formula & case & functional & remark & result \\
\hline
Co (0001), bare & reaction Si(nPr)(OMe)3 → C6H15O3Si* + H* (by C-H scission; Si(nPr)(OMe)3 = trimethoxy(propyl)silane), 1.47 nm² supercell & r2SCAN+rVV10 & this method missed its lab check on barriers & Ea from the adsorbed state 0.85 eV; ETS − E(separated reactants) -0.66 eV \\
Cu (111), bare & reaction [C4H9S]* + AlH3(NMe3) → H* + [C4H9S]AlH2(NMe3) (AlH3(NMe3) = trihydrido(trimethylamine)aluminium) at a full inhibitor layer of butanethiol (bound by BuSH → C4H9S* + ½ H2; 6.1 per nm²), less one molecule per cell,, 1.48 nm² supercell & rev-vdW-DF2//r2SCAN+rVV10 & not checked against measurements & reaction energy to the adsorbed products, relative to the separated reactants -0.84 eV; reaction energy between isolated reactants and isolated products 0.49 eV \\